compound	space group	case	method	result
CaMgSn2Te4	P4mm	temperature: 300, bands: hse06, carriers: holes, doping: 19	AMSET without the carriers' screening of phonons (r²SCAN's bands fitted to HSE06's, with spin-orbit coupling)	μ_p at 300 K from AMSET 420 cm²/Vs; hole mobility μ_h at 300 K along the second-highest-mobility axis (AMSET) 621 cm²/Vs; relative contribution of polar optical phonons to hole scattering in the pure crystal at 300 K 95 %; polar optical phonon scattering rate of holes in the pure crystal at 300 K 40.7 per ps; hole drift mobility μ computed using AMSET at a carrier density of 10¹⁹ cm⁻³ and 300 K 388 cm²/Vs; electrical conductivity σ computed with AMSET for 10¹⁹ cm⁻³ hole doping at 300 K 621 S/cm
orthorhombic Mg2WO5 (magnesium tungsten oxide)	Cmcm, No. 63	temperature: 300, carriers: holes, doping: 19	AMSET in r²SCAN with spin-orbit coupling	μ_p at 300 K from AMSET 6 cm²/Vs; Seebeck coefficient calculated with AMSET at 300 K and a hole concentration of 10¹⁹ cm⁻³ 338 μV K⁻¹; peak thermoelectric power factor (PF) for holes calculated with AMSET at 300 K 6.4 μW/(cm K²)
Cu2HgSiTe3S	Cm	-	AMSET without the carriers' screening of phonons (r²SCAN's bands fitted to HSE06's, with spin-orbit coupling)	μ_p at 300 K from AMSET 162 cm²/Vs; peak thermoelectric power factor (PF) for holes calculated with AMSET at 300 K 5.7 μW/(cm K²); Seebeck coefficient calculated with AMSET at 300 K and a hole concentration of 10¹⁹ cm⁻³ 184 μV K⁻¹; p-type zT_max at 300 K for an assumed κ_lat 0.15; hole mobility μ_h at 300 K along the second-highest-mobility axis (AMSET) 104 cm²/Vs; polar optical phonon scattering rate of holes in the pure crystal at 300 K 33.4 per ps
tetragonal ordered Mg0.5Hg0.5SiAs2	I-4, No. 82	-	AMSET without the carriers' screening of phonons (r²SCAN's bands fitted to HSE06's, with spin-orbit coupling)	μ_p at 300 K from AMSET 118 cm²/Vs; peak thermoelectric power factor (PF) for holes calculated with AMSET at 300 K 15.4 μW/(cm K²); Seebeck coefficient calculated with AMSET at 300 K and a hole concentration of 10¹⁹ cm⁻³ 242 μV K⁻¹; p-type zT_max at 300 K for an assumed κ_lat 0.24; hole mobility μ_h at 300 K along the second-highest-mobility axis (AMSET) 95 cm²/Vs; polar optical phonon scattering rate of holes in the pure crystal at 300 K 31.5 per ps